DFT (r2SCAN) predicts that Y$_{6}$GaSb$_{2}$ [P$\bar{6}$2m] has a formation enthalpy of -0.82 eV atom⁻¹.
LAK gives nickel dioxide [R$\bar{3}$m] a hole conductivity effective mass (directional harmonic mean) of 3.841 m₀.
DFT (r2SCAN) gives FeCo4Ga3 [P4/mmm] a cell parameter a of 2.848 Å and a lattice constant c of 11.42 Å.
vdW-DF2 gives a neutral Al vacancy (5-fold site) in CaRh2Al2 [P4/nmm] (30-atom cell, from the pure elements) (remark: doubtful: it includes the strain energy of another functional's geometry) a formation energy E$_{f}$ of 1.65 eV.
DFT (r2SCAN) predicts that the (110) MgZr$_{2}$Rh surface [P4mm] (thickness t = 6.8 Å) has an avg. NN distance r$_{NN}$ of 2.784 Å, a vertical distance between the film's topmost and bottommost nuclei of 4.595 Å and a minimum nearest-neighbour distance of 2.610 Å.
r2SCAN+D3(BJ)-ATM predicts that the (100) ordered Cd$_{0.8}$Hg$_{0.2}$Te surface [I$\bar{4}$m2] (thickness t = 6.9 Å) has an electron affinity (EA) of 3.82 eV.
DFT (r2SCAN) gives a Cl-on-O substitution in infinite-layer CaCuO$_{2}$ (1/16 substitution) a substitution energy of 2.09 eV.
PBEsol+SOC gives a Br-on-O substitution (3-fold site) in fergusonite gadolinium niobate (1/16 substitution) (remark: doubtful) a net μ$_{spin}$ per cell of 26.82 μB, a largest local magnetic moment (spin contribution) of 6.720 μB and a magnitude of the largest atomic orbital magnetic moment of 0.113 μB.
PET-OMat-S (machine-learned potential) gives the (11$\bar{2}$0) Fe$_{3}$Co$_{2}$Ni surface [P3m1] (thickness t = 4.9 Å) (remark: not the ground state) an E$_{surf}$ of 2.40 J m-2.
hybrid DFT (HSE06) gives Al substituting for Ga in Pd5GaP [P4/mmm] (1 in 4) a density of states N(E) averaged over approximately E$_{F}$ ± 0.4 eV of 0.122 states/eV per atom.
hybrid DFT (HSE06) gives Rh$_{3}$Ni [I4/mmm] a net magnetic moment μ of 0.53 Bohr magnetons per atom.
mBEEF predicts that the (11$\bar{2}$0) BaHfAs$_{2}$ surface [R$\bar{3}$m] (thickness t = 10.0 Å) (remark: doubtful: it includes the strain energy of another functional's geometry) has an E$_{surf}$ of 0.73 J m-2.